DFT results

* an isolated pair of neutral B and Cu atoms, lowest electronic state found, spin-unrestricted: scalar-relativistic r²SCAN net number of unpaired spins (1.4 Å apart) 2, net number of unpaired spins (1.5 Å apart) 0.00, net number of unpaired spins (1.6 Å apart) 0.00
* pair of neutral Pd atoms in vacuum, lowest electronic state found, spin-unrestricted: scalar-relativistic r²SCAN net number of unpaired spins (1 Å apart) 2, net number of unpaired spins (1.1 Å apart) 4, net number of unpaired spins (1.2 Å apart) 4, net number of unpaired spins (1.3 Å apart) 2, net number of unpaired spins (1.4 Å apart) 2, net number of unpaired spins (1.5 Å apart) 0.00
* isolated V⁰–Y⁰ atom pair, lowest electronic state found, spin-unrestricted: scalar-relativistic r²SCAN net number of unpaired spins (0.25 Å apart) 0.00, net number of unpaired spins (0.3 Å apart) 0.00, net number of unpaired spins (0.35 Å apart) 4, net number of unpaired spins (0.4 Å apart) 4, net number of unpaired spins (0.45 Å apart) 4, net number of unpaired spins (0.5 Å apart) 0.00
* isolated F⁰–K⁰ atom pair, lowest electronic state found, spin-unrestricted: scalar-relativistic ωB97M-V (remark: unlike r2SCAN's) net number of unpaired spins (0.4 Å apart) 2
* isolated Sb⁰–Xe⁰ atom pair, lowest electronic state found, spin-unrestricted: scalar-relativistic PBE0 (remark: unlike r2SCAN's) net number of unpaired spins (0.7 Å apart) 3
* an isolated pair of neutral Si and Bi atoms, lowest electronic state found, spin-unrestricted: scalar-relativistic Hartree-Fock (remark: unlike r2SCAN's) net number of unpaired spins (0.25 Å apart) 1, net number of unpaired spins (0.3 Å apart) 1, net number of unpaired spins (0.35 Å apart) 1
* isolated Li⁰–Sr⁰ atom pair, lowest electronic state found, spin-unrestricted: scalar-relativistic r²SCAN net number of unpaired spins (0.35 Å apart) 3, net number of unpaired spins (0.4 Å apart) 3, net number of unpaired spins (0.45 Å apart) 3, net number of unpaired spins (0.5 Å apart) 3, net number of unpaired spins (0.6 Å apart) 3, net number of unpaired spins (0.7 Å apart) 3
* an isolated pair of neutral F and Nb atoms, lowest electronic state found, spin-unrestricted: scalar-relativistic r²SCAN net number of unpaired spins (0.2 Å apart) 0.00, net number of unpaired spins (0.25 Å apart) 0.00, net number of unpaired spins (0.3 Å apart) 0.00, net number of unpaired spins (0.35 Å apart) 0.00, net number of unpaired spins (0.4 Å apart) 0.00, net number of unpaired spins (0.45 Å apart) 0.00
* isolated Se⁰–Hf⁰ atom pair, lowest electronic state found, spin-unrestricted: scalar-relativistic Hartree-Fock (remark: unlike r2SCAN's) net number of unpaired spins (1.1 Å apart) 4, net number of unpaired spins (1.4 Å apart) 4
* isolated Mg⁰–Tl⁰ atom pair, lowest electronic state found, spin-unrestricted: scalar-relativistic r²SCAN net number of unpaired spins (1.2 Å apart) 3, net number of unpaired spins (1.3 Å apart) 3, net number of unpaired spins (1.4 Å apart) 3, net number of unpaired spins (1.5 Å apart) 3, net number of unpaired spins (1.6 Å apart) 3, net number of unpaired spins (1.8 Å apart) 3
* isolated In⁰–Lu⁰ atom pair, lowest electronic state found, spin-unrestricted: scalar-relativistic Hartree-Fock (remark: unlike r2SCAN's) net number of unpaired spins (1.5 Å apart) 4, net number of unpaired spins (1.6 Å apart) 4
* isolated Mn⁰–Sn⁰ atom pair, lowest electronic state found, spin-unrestricted: scalar-relativistic Hartree-Fock (remark: unlike r2SCAN's) net number of unpaired spins (0.9 Å apart) 5, net number of unpaired spins (1.1 Å apart) 5, net number of unpaired spins (1.2 Å apart) 1, net number of unpaired spins (1.3 Å apart) 7, net number of unpaired spins (1.4 Å apart) 5, net number of unpaired spins (1.6 Å apart) 3
* isolated La⁰–Ta⁰ atom pair, lowest electronic state found, spin-unrestricted: scalar-relativistic PBE0 (remark: unlike r2SCAN's) net number of unpaired spins (1.5 Å apart) 2, net number of unpaired spins (1.6 Å apart) 2, net number of unpaired spins (1.8 Å apart) 2
* isolated Mn⁰–Zn⁰ atom pair, lowest electronic state found, spin-unrestricted: scalar-relativistic r²SCAN (remark: spin-contaminated, so the true ground state's may differ) net number of unpaired spins (2 Å apart) 5, net number of unpaired spins (2.2 Å apart) 5
* isolated He⁰–Mo⁰ atom pair, lowest electronic state found, spin-unrestricted: scalar-relativistic CCSD(T) (remark: unlike r2SCAN's) net number of unpaired spins (0.4 Å apart) 2, net number of unpaired spins (0.7 Å apart) 0.00, net number of unpaired spins (0.8 Å apart) 0.00, net number of unpaired spins (0.9 Å apart) 0.00, net number of unpaired spins (1.4 Å apart) 4, net number of unpaired spins (1.5 Å apart) 4
* isolated P⁰–La⁰ atom pair, lowest electronic state found, spin-unrestricted: scalar-relativistic LDA (remark: unlike r2SCAN's) net number of unpaired spins (0.3 Å apart) 2, net number of unpaired spins (1.4 Å apart) 0.00
* isolated Al⁰–Ru⁰ atom pair, lowest electronic state found, spin-unrestricted: scalar-relativistic r²SCAN (remark: spin-contaminated, so the true ground state's may differ) net number of unpaired spins (0.7 Å apart) 1, net number of unpaired spins (1.8 Å apart) 1, net number of unpaired spins (2 Å apart) 1
* an isolated pair of neutral Zn and Lu atoms, lowest electronic state found, spin-unrestricted: scalar-relativistic r²SCAN net number of unpaired spins (0.35 Å apart) 3, net number of unpaired spins (0.4 Å apart) 3, net number of unpaired spins (0.45 Å apart) 3, net number of unpaired spins (0.5 Å apart) 3, net number of unpaired spins (0.6 Å apart) 5, net number of unpaired spins (0.7 Å apart) 5
* isolated Ar⁰–Ni⁰ atom pair, lowest electronic state found, spin-unrestricted: scalar-relativistic LDA (remark: unlike r2SCAN's) net number of unpaired spins (2 Å apart) 0.00, net number of unpaired spins (2.2 Å apart) 0.00
* isolated Co⁰–Se⁰ atom pair, lowest electronic state found, spin-unrestricted: scalar-relativistic LDA (remark: unlike r2SCAN's) net number of unpaired spins (0.4 Å apart) 1, net number of unpaired spins (1.2 Å apart) 1, net number of unpaired spins (1.4 Å apart) 1, net number of unpaired spins (1.5 Å apart) 1
* pair of neutral Ti atoms in vacuum, lowest electronic state found, spin-unrestricted: scalar-relativistic LDA (remark: unlike r2SCAN's) net number of unpaired spins (1 Å apart) 2, net number of unpaired spins (1.1 Å apart) 2, net number of unpaired spins (1.2 Å apart) 2, net number of unpaired spins (1.3 Å apart) 2, net number of unpaired spins (1.4 Å apart) 2, net number of unpaired spins (1.5 Å apart) 2
* isolated Ge⁰–In⁰ atom pair, lowest electronic state found, spin-unrestricted: scalar-relativistic ωB97M-V (remark: unlike r2SCAN's) net number of unpaired spins (0.35 Å apart) 3
* an isolated pair of neutral N and K atoms, lowest electronic state found, spin-unrestricted: scalar-relativistic LDA (remark: unlike r2SCAN's) net number of unpaired spins (0.2 Å apart) 0.00, net number of unpaired spins (0.25 Å apart) 0.00, net number of unpaired spins (0.3 Å apart) 0.00
* isolated Cu⁰–I⁰ atom pair, lowest electronic state found, spin-unrestricted: scalar-relativistic LDA (remark: unlike r2SCAN's) net number of unpaired spins (0.4 Å apart) 2, net number of unpaired spins (0.6 Å apart) 0.00
* isolated Pt⁰–Bi⁰ atom pair, lowest electronic state found, spin-unrestricted: scalar-relativistic r²SCAN net number of unpaired spins (0.45 Å apart) 1, net number of unpaired spins (0.5 Å apart) 1, net number of unpaired spins (0.6 Å apart) 3, net number of unpaired spins (0.7 Å apart) 1, net number of unpaired spins (0.8 Å apart) 1, net number of unpaired spins (0.9 Å apart) 1
* isolated Ar⁰–Os⁰ atom pair, lowest electronic state found, spin-unrestricted: scalar-relativistic r²SCAN net number of unpaired spins (0.7 Å apart) 0.00, net number of unpaired spins (0.8 Å apart) 0.00, net number of unpaired spins (0.9 Å apart) 2, net number of unpaired spins (1 Å apart) 2, net number of unpaired spins (1.1 Å apart) 2, net number of unpaired spins (1.2 Å apart) 2
* an isolated pair of neutral Tc atoms, lowest electronic state found, spin-unrestricted: scalar-relativistic r²SCAN net number of unpaired spins (0.3 Å apart) 2, net number of unpaired spins (0.35 Å apart) 2, net number of unpaired spins (0.5 Å apart) 2, net number of unpaired spins (0.6 Å apart) 4, net number of unpaired spins (0.7 Å apart) 4, net number of unpaired spins (0.8 Å apart) 2
* isolated Co⁰–Hf⁰ atom pair, lowest electronic state found, spin-unrestricted: scalar-relativistic CCSD(T) (remark: unlike r2SCAN's) net number of unpaired spins (0.4 Å apart) 3
* isolated Cd⁰–Hg⁰ atom pair, lowest electronic state found, spin-unrestricted: scalar-relativistic MP2 (remark: unlike r2SCAN's) net number of unpaired spins (1.5 Å apart) 0.00
* an isolated pair of neutral Ag and Sb atoms, lowest electronic state found, spin-unrestricted: scalar-relativistic Hartree-Fock (remark: unlike r2SCAN's) net number of unpaired spins (0.5 Å apart) 2, net number of unpaired spins (0.7 Å apart) 2
* isolated C⁰–Cr⁰ atom pair, lowest electronic state found, spin-unrestricted: scalar-relativistic r²SCAN net number of unpaired spins (0.1 Å apart) 0.00, net number of unpaired spins (0.125 Å apart) 0.00, net number of unpaired spins (0.15 Å apart) 0.00, net number of unpaired spins (0.2 Å apart) 0.00, net number of unpaired spins (0.25 Å apart) 0.00, net number of unpaired spins (0.3 Å apart) 0.00
* an isolated pair of neutral Ag and Ba atoms, lowest electronic state found, spin-unrestricted: scalar-relativistic PBE0 (remark: unlike r2SCAN's) net number of unpaired spins (0.6 Å apart) 5, net number of unpaired spins (0.7 Å apart) 5